BaSrLaFeO6 (space group F-43m) was studied in DFT-PBEsol (remark: not the ground state; doubtful: the cell and its end members may not have kept one structure), where its enthalpy of mixing ΔH_mix from the Fm-3m end members Ba2LaFeO6 and Sr2LaFeO6 equals 1.580 meV atom⁻¹.